DFT results

With rev-vdW-DF2, we obtain for a 2D sheet of ordered GeS0.5Se0.5 (Pmc21) (3 ML) a hole conductivity effective mass (directional harmonic mean) of 0.414 m_0.

With PET-MAD-S 1.6+D3(BJ) (machine-learned potential), we obtain for Cd4TeSe3 (P-43m) an enthalpy of formation of -0.68 eV atom⁻¹.

With PET-OMAD-S (machine-learned potential), we obtain for a sheet of Ga8Se5S3 (Cm) (1 layer) (remark: doubtful: it includes the strain energy of another functional's geometry) an enthalpy of formation of -0.58 eV atom⁻¹.

With optB88-vdW, we obtain for a neutral Ga-on-In antisite in InGaP2 (P3m1) (36-atom cell, from the pure elements) a formation energy E_f of -0.47 eV.

Calculations on ordered MgSn0.25Si0.75N2 (P3m1) with DFT (PBE) yield an electron effective mass of 0.24 m_0.

With DFT (PBE), we obtain for the (10-10) surface of wurtzite BP (P63mc) (8.3 Å film) (remark: doubtful: it includes the strain energy of another functional's geometry) a surface energy σ of 1.48 J/m^2.

With DFT (PBEsol), we obtain for Zr3HfCN3 (P3m1) a density of states within about 0.4 eV of the Fermi energy of 0.262 states/eV per atom.

With DFT (PBEsol), we obtain for the (11-20) surface plane of AgLiF2 (P63/mmc) (4.4 Å slab) an average nearest-neighbour interatomic distance of 1.979 Å, a z_max − z_min of the slab's atomic positions of 2.974 Å and a minimum atomic pair distance r_min of 1.865 Å.

With rSCAN, we obtain for a sheet of ZnSnI2Br4 an IP of 6.94 eV.

With PBE0@PBE, we obtain for Al2GaB3N3P3 (P31m) a theoretical E_gap of 2.47 eV.

With rigid-ion Morse (force field), we obtain for Co3MgO4 (C2/m) (remark: not the ground state) an incompressibility of 161 GPa.

With DFT (r2SCAN), we obtain for the (11-20) surface plane of MoTaC2 (P-6m2) (5.9 Å slab) an average nearest-neighbour interatomic distance of 2.081 Å, a z_max − z_min of the slab's atomic positions of 4.342 Å and a minimum atomic pair distance r_min of 1.994 Å.